Calculated properties

formula	case	theory	remark	result
perovskite SrZrO3 with 2 K for Sr and 1 O vacancy in 8 formula units	lowest arrangement found, stress-free, space group Pm, pseudocubic axes a ≤ b ≤ c, single domain at 0 K and fixed strain	PBEsol	not checked against measurements; the cell is polar, so this may be a frozen ferroelectric's response	large-signal permittivity along a over ±1 MV/cm 37.4; P_ind at 1 MV/cm along the less polarizable of +a and −a 3.12 μC/cm2; energy storage density at 1 MV/cm along the a axis, in the stiffer sense 1.55 J/cm³; induced dipole moment per unit volume along a at 1 MV/cm (softer bias polarity) 3.32 μC/cm2; energy storage density (ESD) at 1 MV/cm in the softer of the ±a directions 1.69 J/cm³
rutile-type TiO2 with 3 P and 1 Li substituted on the Ti sublattice per 16-formula-unit cell	stress-free P1 phase, most stable arrangement tested, ideal rutile frame with a ≤ b, single-domain state at fixed strain and 0 K	LDA	the same calculation in r2SCAN+rVV10 missed its lab check; the rutile cell can't hold a distortion that may lower it; the cell is polar, so this may be a frozen ferroelectric's response; undoped rutile TiO2 comes out much too soft	large-signal permittivity along c over ±1 MV/cm 50.9; induced polarization at 1 MV/cm in the stiffer direction along the c axis 4.41 μC/cm2; stored energy density U for a 1 MV/cm field in the less polarizable sense of the c axis 2.20 J/cm³; dielectric polarization induced by a c-axis bias of 1 MV/cm of the softer polarity 4.44 μC/cm2; U_stored (E = 1 MV/cm, E ∥ c, softer polarity) 2.22 J/cm³